At the HSE06 level, CsS<sub>2</sub>O<sub>6</sub>F (No. 1) shows a theoretical direct band gap of 6.90 eV and a density ρ of 2.27 g cm⁻³. According to r2SCAN, Hf<sub>4</sub>NiCu (No. 97) has a theoretical bandgap of 0.00 eV. According to r²SCAN+rVV10, Li<sub>2</sub>HfI<sub>6</sub> (No. 146) has a formation energy from the elements of -1.18 eV per atom. At the r2SCAN level, Ti<sub>2</sub>TcCu (No. 225) shows a bulk modulus B of 182 GPa. At the PBE level, Na2CoO3 (Cmc21) shows a magnetization M of 0.00 μB/atom. At the r2SCAN level, LiLaGdSbTe<sub>2</sub> (No. 63) shows a density ρ of 6.29 g cm⁻³, an energy above the convex hull of competing phases of 72 meV per atom and a cohesion energy of 4.23 eV per atom. According to a test of r²SCAN+U's magnetic order (no splitting calculated), LiCrO<sub>2</sub> (No. 227) has a mean altermagnetic spin-splitting energy calculated with the HSE06 hybrid functional of 0.000 eV. According to r²SCAN+U, NaCrPO<sub>4</sub> (No. 84) has a magnetization M of 0.00 μB/atom.